1. nickel stannate (R-3), (0001) slab, 9.2-Å-thick slab: SOGGA valence band maximum below the vacuum level 5.0 eV
2. strontium selenite (P21/m), (100) slab, 12.6-Å-thick slab: HSE valence band maximum below the vacuum level 6.0 eV
3. Sr3TiO5 (I4/mcm), Rb substituting for Sr (10-fold site), 1 in 12: GGA-PBEsol total spin moment ms of the cell 1 μ_B, highest spin magnetic moment among all atomic sites 0.253 μ_B
4. Sn2GeSi11 (Cm), neutral Si vacancy (site 3 of 11), 42-atom simulation cell: DFT-LDA computed HOMO-LUMO gap 0.000 eV